First-principles data

compound & case & functional & remark & mean electrostatic potential at layer 2's atoms minus layer 1's (from the bottom) [mV] & mean electrostatic potential at layer 3's atoms minus layer 2's (from the bottom) [mV] & mean electrostatic potential at layer 4's atoms minus layer 3's (from the bottom) [mV] \\
\hline
4L MoS2 (AbA/BcB/AbA/BcB) & stacking order: bottom → top, anions: uppercase & optB86b-vdW & not checked against measurements & -48.7 & 56.6 & -65.4 \\